First-principles data

At the rev-vdW-DF2 level, CCHCHCHCCHC adsorbed on Ni(111) shows a minimum adsorbate–surface C–Ni distance of 1.81 Å and a r$_{max}$(C–C), adsorbate-internal bonds of 1.45 Å.

According to transition-state theory on rev-vdW-DF2//r²SCAN+rVV10, the reaction C2H3O2* + H2 → AcOH + H* at a full inhibitor layer of acetic acid (bound by AcOH + OH* → C2H3O2* + H2O; 4.1 per nm²) on OH-terminated amorphous TiO$_2$ (4.1 OH nm⁻²) (1.46 nm² cell, gas at 10 Pa) (remark: r2SCAN+rVV10 missed its lab check on layers' densities and losses; a higher saddle may lie on the way; one patch of a glass that a learned potential made) has an Arrhenius E$_a$ of the reaction from the adsorbed state at 250 °C of 1.62 eV, a log k (base 10, k in s⁻¹) for the surface reaction from the adsorbed state at 250 °C of -4.2, a log10 of the backward rate constant (s⁻¹) at 250 °C of 10.5 and a lg of the reactive collision probability at the surface at 250 °C of -18.9.

According to r²SCAN with a full core hole, an O atom (neighbours Ga at 1.85 Å (which has 4 O), In at 2.13 Å (5 O), In at 2.22 Å (6 O)) in a-InGaZnO$_4$ (defect-free, quenched sample 1, rearranged to a lower form, 1 eV broadening, energy scale calibrated to ZnO's measured peak) (remark: not checked against measurements; a learned potential made the glass) has an O K-edge XAS peak cross-section (1st of 3 peaks) of 1.23 Mb, a cross section at the 2nd of 3 maxima in the O K-edge NEXAFS of 0.71 Mb and a peak absorption cross section σ$_{peak}$ at the oxygen K edge (3rd peak out of 3) of 0.59 Mb.

According to BEEF-vdW on rev-vdW-DF2 geometries, an ordered monolayer of the thiol C11H24S (R-SH → RS* + ½ H2, R = undecyl) on bare (100)-oriented copper surface (3.94 molecules per nm², 1 per cell) (remark: this kind of calculation missed its lab check; without the metal adatoms that real thiolates bind; such changes were mostly too negative) has a change in work function after coating (Δφ) of -1.36 eV.

According to RPBE on rescaled rev-vdW-DF2 geometries, boron substituted for one titanium atom lying 1.3 Å beneath the aluminum-terminated (110) surface of gamma TiAl (indices of the four-atom cell) (remark: the same calculation in rev-vdW-DF2 missed its lab check on pure metals; metastable, as a structure with a displaced host atom lies lower) has an E$_{form}$(B_Ti) with respect to BH$_3$(g) − 3/2 H$_2$(g) and solid Ti of 1.12 eV and a segregation energy relative to the equivalent site 4.2 Å below the surface (negative if this site is favored) of 0.18 eV.

According to rev-vdW-DF2, dissociation of adsorbed AlH$_3$(N(CH$_3$)$_3$) into adsorbed AlH$_2$(N(CH$_3$)$_3$) and an adsorbed H atom on the (110) surface of Mo (remark: it probably has a faster way to split) has an Al–H distance in the transition state, breaking bond of 1.90 Å, a ν$_{imag}$ of the transition state (magnitude, slab frozen) of 258 cm-1, a q$_{Bader}$(ads) at the TS of 0.00 e and a zero-point energy contribution to the forward activation barrier of -0.05 eV.

According to B2GP-PLYP-D3(BJ)//ωB97X-D3(BJ), the dissociative attachment process e + CHF$_2$CHF$_2$ → H⁻ + CHF$_2$CF$_2$ in the gas phase (parent molecule: 1,1,2,2-tetrafluoroethane) (remark: not checked against measurements) has a thermodynamic threshold energy at 0 K of 3.79 eV.

According to DFT-r2SCAN, an interstitial Ag atom (Ag$_\text{i}$) in ordered Hf$_{0.5}$Zr$_{0.5}$O$_2$ in Pc, #7 (an ordered alloy, in the lowest form on its migration path) (remark: a rival form or path lies close; not checked against measurements) has a relaxation volume in charge state +2 with the Fermi level at the valence band maximum of 18.4 Å³ and a relaxation volume for q = +2, E$_F$ at the CBM of 22.5 Å³.

According to r²SCAN+rVV10, the reaction Ru(tmm)(CO)3 → Ru(tmm)(CO)2* + CO* (Ru(tmm)(CO)3 = tricarbonyl(trimethylenemethane)ruthenium) at a full inhibitor layer of (dimethylamino)trimethylsilane (bound by SiMe3(NMe2) → SiC5H14N* + ½ H2; 1.9 per nm²), less one molecule per cell, on Ru (0001), bare (1.57 nm² cell) (remark: not checked against measurements) has an energy change of reaction from isolated reactants to adsorbed products of -3.65 eV.

At the PBE0-D3(BJ)//ωB97X-D3(BJ) level, the process Pt(O$_2$CH)$_2$(g) + e⁻ → Pt(O$_2$CH)(g) + O$_2$CH⁺(g, rearranged) + 2e⁻ (remark: not checked against measurements) shows a thermodynamic threshold energy at 0 K of 12.23 eV.

At the TASK on r²SCAN geometries level, heavily doped SiGe (F-43m) with 0.926% substitution of Ge by Ga ([Ga] = 2.2×10²⁰ cm⁻³) (ordered alloy, periodic array of neutral dopants, at the undoped r2SCAN lattice, no spin-orbit coupling) (remark: the same calculation in HSE06 missed its lab check) shows a theoretical ΔE$_g$ on doping (host-like band edges) of -0.026 eV.

According to DFT-PBEsol, a vacant Ca site on the Ca/Si-terminated (001) facet of CaSi (structure type CrB) (ideal cut) (remark: the same calculation in r2SCAN missed its lab check on pure metals' adatoms; its lowest form is Si vacancy plus Si on Ca's site; a lower path may exist; this ideal face wouldn't be stable in equilibrium) has a migration barrier perpendicular to [100] of 2.50 eV and a migration energy barrier E$_m$ across [100] with respect to the path's lowest metastable configuration of 1.65 eV.